compound, symmetry, method, result
SrYSn6, "P4/mmm, #123", r²SCAN, mean Bader charge (Sr) 1.29 e; mean Bader charge (Y) 1.56 e; mean Bader charge (Sn) -0.47 e
Ag4GaTe5, "I4/m, #87", r2SCAN+rVV10, permittivity at 633 nm (ε1) -1.1; permittivity at 633 nm (ε2) 7.2